{"compound": "ScBiTe3", "system": "point defect V_Sc[0] in a sheet, calculated in a cell of 35 atoms", "method": "HSE", "calculated largest gap near E_F [eV]": 0.992, "calculated energy separation between the highest filled and lowest empty states [eV]": 0.520, "total spin moment per cell [μ_B]": 3, "max. atomic spin moment m_s [μ_B]": 0.511}
{"compound": "rhombohedral Sn3Si4Ge7", "space_group": "No. 146", "method": "HSE", "calculated largest gap near E_F [eV]": 0.985, "calculated energy separation between the highest filled and lowest empty states [eV]": 0.985}
{"compound": "monoclinic Sr2Bi2O5", "space_group": "No. 11", "system": "point defect Zr_Bi (site 1 of 2), 1 in every 8 substituted", "method": "HSE", "calculated largest gap near E_F [eV]": 3.116, "calculated energy separation between the highest filled and lowest empty states [eV]": 0.000}
{"compound": "trigonal BeCdHgS3", "space_group": "No. 156", "method": "HSE", "calculated largest gap near E_F [eV]": 1.836, "calculated energy separation between the highest filled and lowest empty states [eV]": 1.836}
{"compound": "rhombohedral B5SbAs4", "space_group": "No. 160", "system": "point defect V_B[0] (site 3 of 5), calculated in a cell of 30 atoms", "method": "HSE", "calculated largest gap near E_F [eV]": 0.305, "calculated energy separation between the highest filled and lowest empty states [eV]": 0.000}
{"compound": "trigonal Hf2Sn2S5Se3", "space_group": "No. 156", "method": "optB88-vdW", "calculated largest gap near E_F [eV]": 0.540, "calculated energy separation between the highest filled and lowest empty states [eV]": 0.540}
{"compound": "K2P3", "space_group": "Fddd", "system": "neutral K interstitial, 40-atom cell", "method": "HSE", "calculated largest gap near E_F [eV]": 1.452, "calculated energy separation between the highest filled and lowest empty states [eV]": 0.000}
{"compound": "orthorhombic In2Al2P3As", "space_group": "No. 35", "method": "HSE", "calculated largest gap near E_F [eV]": 1.940, "calculated energy separation between the highest filled and lowest empty states [eV]": 1.940}